Calculated properties

We ran PET-OMat-S (machine-learned potential) on a (112̄0)-oriented CoWP₂ surface (space group P6₃/mmc, hexagonal) (t_film = 8.2 Å) and found that its specific surface energy is 2.0 J m-2.
We ran MS-PBEl on a (0001)-oriented Cu₃In surface (space group P6₃/mmc, hexagonal) (t_film = 10.7 Å) (remark: doubtful: it includes the strain energy of another functional's geometry) and found that its specific surface energy is 1.1 J m-2.